First-principles data

| Crystal | Symmetry | System | Theory | Remark | Result |
|---|---|---|---|---|---|
| (001)-oriented Pt₂GeAsS₂ surface | P2₁ | - | the study of adsorption in HSE06 (starting from r2SCAN's structures) | at this coverage | HSE06-calculated hydrogen adsorption energy ΔE_H -0.25 eV |
| (111)-oriented NiCo₇Si₁₆ surface | Fm-3m | - | the study of adsorption in HSE06 (starting from r2SCAN's structures) | on one of two sides that nearly tie | HSE06-calculated hydrogen adsorption energy ΔE_H -0.65 eV; HSE06-calculated sulfur adsorption energy ΔE_S -1.04 eV; E_ads(H) − E_ads(S) (HSE06) 0.39 eV |
| (102)-oriented SnGa₂ZnP₄ surface | I-42m | slab: large | the study of adsorption in HSE06 (starting from r2SCAN's structures) | - | HSE06-calculated hydrogen adsorption energy ΔE_H -0.56 eV |
| (01-12)-oriented Al₂Ni₃Ti surface | P-3m1 | - | the study of adsorption in HSE06 (starting from r2SCAN's structures) | - | HSE06-calculated hydrogen adsorption energy ΔE_H -1.03 eV; HSE06-calculated nitrogen adsorption energy ΔE_N -1.90 eV; E_ads(H) − E_ads(N) (HSE06) 0.87 eV |
| (001)-oriented Zn₂CuNi surface | Pmmn | - | the study of adsorption in HSE06 (starting from r2SCAN's structures) | - | HSE06-calculated hydrogen adsorption energy ΔE_H -0.32 eV; CH₃ adsorption energy (HSE06) 1.13 eV; HSE06-calculated ΔE_H* − ΔE_CH₃* -1.44 eV |
| (102)-oriented Cu₃BiSe₄ surface | I-42m | - | the study of adsorption in HSE06 (starting from r2SCAN's structures) | - | HSE06-calculated hydrogen adsorption energy ΔE_H -0.31 eV; HSE06-calculated sulfur adsorption energy ΔE_S 0.81 eV; E_ads(H) − E_ads(S) (HSE06) -1.13 eV |
| (001)-oriented ReW₅Si₁₂ surface | Cmme | - | the study of adsorption in HSE06 (starting from r2SCAN's structures) | - | HSE06-calculated hydrogen adsorption energy ΔE_H -0.77 eV; HSE06-calculated chlorine adsorption energy ΔE_Cl -0.75 eV; E_ads(H) − E_ads(Cl) (HSE06) -0.01 eV |
| Li2Sr4MgZn3Ga2N8 | P1 | (101) surface, slab: large | the study of adsorption in HSE06 (starting from r2SCAN's structures) | on one of two sides that nearly tie; at this coverage | HSE06-calculated hydrogen adsorption energy ΔE_H -0.72 eV |
| (001)-oriented NiZr₂Ge₂PS surface | P4/nmm | - | the study of adsorption in HSE06 (starting from r2SCAN's structures) | - | HSE06-calculated hydrogen adsorption energy ΔE_H 0.87 eV; CO adsorption energy (HSE06) -0.40 eV; HSE06-calculated ΔE_H* − ΔE_CO* 1.27 eV |
| (112)-oriented Ni₃W surface | I4/mmm | - | the study of adsorption in HSE06 (starting from r2SCAN's structures) | - | HSE06-calculated hydrogen adsorption energy ΔE_H -0.99 eV; HSE06-calculated chlorine adsorption energy ΔE_Cl -1.93 eV; E_ads(H) − E_ads(Cl) (HSE06) 0.94 eV |
| RuIrF6 | R-3 | (01-12) surface, slab: large | the study of adsorption in HSE06 (starting from r2SCAN's structures) | - | HSE06-calculated hydrogen adsorption energy ΔE_H -1.20 eV |
| (102)-oriented Al₂ZnGeAs₄ surface | I-42m | slab: large | the study of adsorption in HSE06 (starting from r2SCAN's structures) | - | HSE06-calculated hydrogen adsorption energy ΔE_H -0.01 eV |
| (100)-oriented Sn₃Ni surface | Cmce | - | the study of adsorption in HSE06 (starting from r2SCAN's structures) | - | HSE06-calculated hydrogen adsorption energy ΔE_H 0.31 eV |
| (10-14)-oriented HfScC₂ surface | R-3m | - | the study of adsorption in HSE06 (starting from r2SCAN's structures) | - | HSE06-calculated hydrogen adsorption energy ΔE_H -1.77 eV |
| W2Pd | C2/m | (001) surface | the study of adsorption in HSE06 (starting from r2SCAN's structures) | - | HSE06-calculated hydrogen adsorption energy ΔE_H -0.22 eV |
| (0001)-oriented CuIr surface | P-3m1 | - | the study of adsorption in HSE06 (starting from r2SCAN's structures) | on one of two sides that nearly tie | HSE06-calculated hydrogen adsorption energy ΔE_H -0.22 eV; CO adsorption energy (HSE06) -0.64 eV; HSE06-calculated ΔE_H* − ΔE_CO* 0.42 eV |
| (001)-oriented CuPdZr₄Ge₄P₂S₂ surface | P-4m2 | - | the study of adsorption in HSE06 (starting from r2SCAN's structures) | - | HSE06-calculated hydrogen adsorption energy ΔE_H 0.95 eV; CO adsorption energy (HSE06) -0.40 eV; HSE06-calculated ΔE_H* − ΔE_CO* 1.35 eV |
| (110)-oriented chalcopyrite-type ZnGeP₂ surface | - | slab: large | the study of adsorption in HSE06 (starting from r2SCAN's structures) | - | HSE06-calculated hydrogen adsorption energy ΔE_H -0.28 eV |
| (100)-oriented Al₁₈Zn₇Mo₉MgGe surface | P1 | - | the study of adsorption in HSE06 (starting from r2SCAN's structures) | on one of two sides that nearly tie | HSE06-calculated hydrogen adsorption energy ΔE_H -0.72 eV; E_ads(H) − E_ads(N) (HSE06) 0.50 eV |
| (11-2)-oriented Ag₅Cu surface | C2/m | - | the study of adsorption in HSE06 (starting from r2SCAN's structures) | - | HSE06-calculated hydrogen adsorption energy ΔE_H 0.07 eV; CO adsorption energy (HSE06) -0.49 eV; HSE06-calculated ΔE_H* − ΔE_CO* 0.56 eV |
| (130)-oriented TaTi₂C₃ surface | Immm | - | the study of adsorption in HSE06 (starting from r2SCAN's structures) | - | HSE06-calculated hydrogen adsorption energy ΔE_H -0.18 eV |
| (110)-oriented InCuGeS₄ surface | I-4 | - | the study of adsorption in HSE06 (starting from r2SCAN+rVV10's structures) | - | HSE06-calculated hydrogen adsorption energy ΔE_H 0.10 eV |
| (110)-oriented In₂CdGeP₄ surface | Pmn2₁ | - | the study of adsorption in HSE06 (starting from r2SCAN+rVV10's structures) | - | HSE06-calculated hydrogen adsorption energy ΔE_H 0.40 eV |
| (110)-oriented zinc blende BeTe surface | - | slab: large | the study of adsorption in HSE06 (starting from r2SCAN's structures) | at this coverage | HSE06-calculated hydrogen adsorption energy ΔE_H 1.53 eV |